r2SCAN+U predicts that CsSn2VF8 (P-1) has a computed electronic band gap of 1.82 eV.
HSE06 gives LaAu2InSn (P4/nmm) a computed electronic band gap of 0.00 eV.